First-principles data

When Al2RuTi [F-43m, #216] is calculated with PBEsol+DMFT, the largest lasting moment of a d shell in the paramagnet is 0.044 μB and the largest instantaneous moment of a d shell is 1.615 μB.
When WRb2Br6(111) surface [Fm-3m, #225] (11.9 Å film) is calculated with r2SCAN+SOC, the density of states within about 0.2 eV of the Fermi level is 1.030 states/eV per atom.
When Pd6PtMo2(001) surface [C2/m, #12] (11.6 Å film) is calculated with r²SCAN, the density of states within about 0.2 eV of the Fermi level is 1.061 states/eV per atom.
When a neutral N vacancy (site 1 of 3) in Ti7CN6 [C2/m] (42-atom cell) is calculated with r²SCAN, the mean outward shift of the defect site's first shell of neighbours is 0.090 Å and the largest shift of a host atom is 0.104 Å.